Simulation summary

We ran PET-OMAD-S+D3(BJ) (machine-learned potential) on MgCdS2 in I-42d and found that its V/N is 23 Å3/atom.
When SnAl₂GeO₆ in R3, rhombohedral (+2.4% biaxial strain in the (0001) plane) is calculated with GGA-PBEsol, the electron effective mass is 0.72 m0.
We ran HSE on a two-dimensional (2D) nanosheet of WMoS₄ (+1.5% biaxial strain in its plane) and found that its ionization energy is 6.2 eV.
When Zr₃SiO₈ in P4/mmm, tetragonal is calculated with SevenNet-l3i5 (machine-learned potential), the V/N is 11 Å3/atom.